| Crystal | Symmetry | System | Functional | Remark | Hole mass (harmonic mean over directions) [m_e] |
|---|---|---|---|---|---|
| yttrium scandium gallium nitride YScGaN3 | #156 | lattice fixed to that of YScInN3 | PBE | - | 0.598 |
| Pb8S6SeTe | #166 | -0.5% uniaxial strain parallel to [0001] | WC | doubtful | 0.117 |
| ordered In0.5Al0.5P | #160 | - | vdW-DF-cx | - | 0.298 |
| ScVCl8 | P2 | - | PBE+D3(BJ) | doubtful | 1.963 |